Fe5Al4Si (P4/mmm), +3% biaxial strain in the (110) plane by HSE06 (remark: doubtful: the cell isn't fully relaxed) -> magnetic moment 0.79 μB/atom
BaNiSi (P4/nmm) by HSE06 -> calculated band gap 0.00 eV
Ti$_3$VC$_2$Si$_2$ (Pm) by r²SCAN -> resistivity at 300 K 37.3 μΩ cm
Mg4SiGeO8 (F-43m) by MACE-MPA-0 (machine-learned potential) -> shear modulus (Hill average) 101.0 GPa, Young's modulus (Hill average) 249.7 GPa, elastic constant C11 271.9 GPa, elastic constant C12 100.8 GPa, elastic constant C44 112.8 GPa, Poisson's ratio (Hill average) 0.236
tetragonal Cu2ScLa (P4/mmm, no. 123), on the lattice of LaScZn2 by LDA -> density of states within about 0.2 eV of the Fermi level 1.032 states/eV per atom, mean Fermi velocity 3.362 10⁵ m/s
TiPt$_2$Se$_3$Te$_3$ (P3m1) by r²SCAN (remark: doubtful: it includes the strain energy of another functional's geometry) -> formation energy -0.56 eV/atom
MnIrPtAu (Pmmm) by PBEsol -> volume 14.7 Å³/atom
CsRbAs2F8 (C2) by r²SCAN -> lowest optical phonon at the zone centre (negative if imaginary) 36.90 cm⁻¹, mean electronic relative permittivity 2.123, long-wavelength refractive index (mean over directions) 1.457
YO (P6$_3$/mmc) by PBEsol -> resistivity at 300 K 21.8 μΩ cm
RhSi$_2$ (Fm$\bar{3}$m) by PBEsol -> volume 14.9 Å³/atom
TiCoAl2 (P4/mmm) by mBEEF -> calculated band gap 0.00 eV
Zr2InC (R-3m) by LDA -> calculated band gap 0.00 eV
In$_7$P$_2$AsSb$_4$ (R3m) by PBEsol -> elastic constant C44 20.23 GPa, Poisson's ratio (Hill average) 0.304, Vickers hardness (empirical estimate) 3.316 GPa, longitudinal speed of sound in a polycrystal 3.778 km/s, transverse speed of sound in a polycrystal 2.004 km/s, elastic Debye temperature 212.3 K
PdNi$_2$Zn$_3$ (P4/mmm) by r²SCAN+rVV10 -> density of states within about 0.4 eV of the Fermi level 0.347 states/eV per atom
TeSe$_2$ (R$\bar{3}$m) by r²SCAN -> calculated smallest direct gap 0.236 eV
AlBN$_2$ (R3m), pressure: 20 GPa by PET-MAD-S 1.6 (machine-learned potential) -> volume 7.6 Å³/atom